| Compound | Space group | Case | Functional | Remark | Workfunction [eV] |
|---|---|---|---|---|---|
| epsilon-Ag3Sn(100) slab | No. 59 | 4.8 Å slab | PBEsol | - | 4.42 |
| TiO | - | (10-11) film, about 7 Å thick, with Se for the outermost O | LDA | - | 4.55 |
| tungsten molybdenum silicide W2MoSi6 | No. 69 | (010)-oriented surface, 7.9 Å slab | r2SCAN | - | 4.60 |
| TaNbAsP | Imm2 | (010) surface, 8.5 Å film | PBE | - | 4.61 |
| Ta2Nb2CN3(11-20) slab | No. 156 | 6.0 Å slab | PBE | - | 4.20 |
| MnP-type ruthenium monophosphide(100) slab | - | 11.0 Å slab | PBEsol | - | 5.02 |
| cubic titanium(II) hydride(110) slab | - | 13.9 Å slab | PBEsol | - | 3.22 |
| C (carbon) | - | 2D sheet, at an in-plane biaxial strain of +3.2% | PBE | doubtful | 4.70 |
| intermetallic HfWNi4(100) slab | No. 12 | 7.8 Å slab | PBE | - | 4.25 |
| intermetallic Li2AgPb | - | (110)-oriented film, about 9 Å thick, with sodium in place of the outermost lead | LDA | - | 2.90 |
| niobium tungsten oxide NbWO4 | No. 65 | (100)-oriented surface, 14.1 Å slab | r2SCAN | - | 4.76 |
| MoSeTe | - | neutral V_{Te} (site 2 of 2) in a sheet, 36-atom supercell | PBEsol | doubtful | 4.93 |
| intermetallic MgRh | - | (110)-oriented film, ca. 11 Å thick | PBE+SOC | - | 4.25 |
| titanium niobium silicide TiNbSi4 | No. 22 | (110)-oriented surface, 6.2 Å slab | PBEsol | - | 4.23 |
| intermetallic MoNi4(110) slab | No. 87 | 8.1 Å slab | PBEsol | - | 4.66 |
| intermetallic IrPtAu2(11-20) slab | No. 187 | 6.9 Å slab | PBE | - | 5.06 |